Computed values

According to r2SCAN+rVV10, amorphous In79Mg21 oxide (remark: a learned potential made the glass) has a harmonic heat capacity (500 K) of 0.461 J/(g K) and a harmonic heat capacity (600 K) of 0.474 J/(g K).

According to r2SCAN, amorphous Co73B15Ga12 (remark: a learned potential made the glass) has a harmonic heat capacity (500 K) of 0.447 J/(g K) and a harmonic heat capacity (600 K) of 0.454 J/(g K).

According to r2SCAN, nickel-aluminum-phosphorus metallic glass (80 at.% Ni, 14 at.% Al and 6 at.% P) (remark: a learned potential made the glass; some cells are partly ordered) has a harmonic heat capacity (100 K) of 0.244 J/(g K), a harmonic heat capacity (150 K) of 0.335 J/(g K), a harmonic heat capacity (200 K) of 0.384 J/(g K), a harmonic heat capacity (250 K) of 0.412 J/(g K), a harmonic heat capacity (300 K) of 0.429 J/(g K) and a harmonic heat capacity (400 K) of 0.448 J/(g K).

At the r2SCAN level, Fe₀.₆₅Co₀.₁₈Nb₀.₁₇ metallic glass (remark: a learned potential made the glass) shows a harmonic heat capacity (100 K) of 0.225 J/(g K), a harmonic heat capacity (150 K) of 0.300 J/(g K), a harmonic heat capacity (200 K) of 0.337 J/(g K), a harmonic heat capacity (250 K) of 0.356 J/(g K), a harmonic heat capacity (300 K) of 0.368 J/(g K) and a harmonic heat capacity (400 K) of 0.380 J/(g K).

According to r2SCAN+rVV10, amorphous P13Sb8S79 (remark: a learned potential made the glass) has a harmonic heat capacity (100 K) of 0.321 J/(g K), a harmonic heat capacity (150 K) of 0.416 J/(g K), a harmonic heat capacity (200 K) of 0.479 J/(g K), a harmonic heat capacity (250 K) of 0.522 J/(g K), a harmonic heat capacity (300 K) of 0.550 J/(g K) and a harmonic heat capacity (400 K) of 0.584 J/(g K).

At the r2SCAN+rVV10 level, amorphous Al62Y31La7 oxide (remark: a learned potential made the glass) shows a harmonic heat capacity (500 K) of 0.691 J/(g K) and a harmonic heat capacity (600 K) of 0.720 J/(g K).

According to r2SCAN+rVV10, amorphous aluminum silicon yttrium oxynitride (Si/(Al+Si+Y) = 0.16, Y/(Al+Si+Y) = 0.09, N/(N+O) = 0.39) (remark: a learned potential made the glass) has a harmonic heat capacity (100 K) of 0.203 J/(g K), a harmonic heat capacity (150 K) of 0.356 J/(g K), a harmonic heat capacity (200 K) of 0.493 J/(g K), a harmonic heat capacity (250 K) of 0.607 J/(g K), a harmonic heat capacity (300 K) of 0.698 J/(g K) and a harmonic heat capacity (400 K) of 0.826 J/(g K).

At the r2SCAN+rVV10 level, a-Sb₀.₁₅Te₀.₅₆Se₀.₀₉S₀.₂ (remark: a learned potential made the glass) shows a harmonic heat capacity (500 K) of 0.238 J/(g K) and a harmonic heat capacity (600 K) of 0.239 J/(g K).

According to r2SCAN+rVV10, amorphous La50Lu50 oxynitride with 13% N (remark: a learned potential made the glass) has a harmonic heat capacity (500 K) of 0.313 J/(g K) and a harmonic heat capacity (600 K) of 0.320 J/(g K).

According to r2SCAN+rVV10, amorphous Al72B28 oxynitride with 36% N (remark: a learned potential made the glass) has a harmonic heat capacity (500 K) of 1.07 J/(g K) and a harmonic heat capacity (600 K) of 1.14 J/(g K).

At the r2SCAN+rVV10 level, a-As₀.₃₇Te₀.₄Se₀.₂₃ (remark: a learned potential made the glass) shows a harmonic heat capacity (500 K) of 0.254 J/(g K) and a harmonic heat capacity (600 K) of 0.255 J/(g K).

According to r2SCAN+rVV10, amorphous Hf72Sr28 oxynitride with 29% N (remark: a learned potential made the glass) has a harmonic heat capacity (100 K) of 0.130 J/(g K), a harmonic heat capacity (150 K) of 0.184 J/(g K), a harmonic heat capacity (200 K) of 0.225 J/(g K), a harmonic heat capacity (250 K) of 0.255 J/(g K), a harmonic heat capacity (300 K) of 0.277 J/(g K) and a harmonic heat capacity (400 K) of 0.305 J/(g K).